DFT results

Q: What does BLYP give for orthorhombic V2WGe2Si4 in C222?
A: The calculated band gap is 0.00 eV.

Task: estimate the HSE result for tetragonal Ni5GeAs in P4/mmm.
Answer: calculated band gap 0.00 eV

Task: estimate the DD-r²SCANH result for La3YO6 in P3m1.
Answer: calculated band gap 6.29 eV

Q: What does HSE give for tetragonal CuAgIn2S4 in I-4?
A: The calculated band gap is 1.32 eV.

Task: estimate the HSE result for cubic LiZrRhSn in F-43m (-2.25% biaxial strain in the (001) plane, other dimensions held).
Answer: calculated band gap 1.88 eV

Q: What does HISS give for trigonal Ba2ZnF6 in P-3m1 (-1.5% uniaxial strain along [0001])?
A: The calculated band gap is 9.48 eV.

Q: What does GGA-PBEsol give for cubic K2NaIrF6 in Fm-3m?
A: The calculated band gap is 2.23 eV.

Q: What does GGA-PBEsol give for orthorhombic VPt5 in Cmmm (on the lattice of TiPt5)?
A: The calculated band gap is 0.00 eV.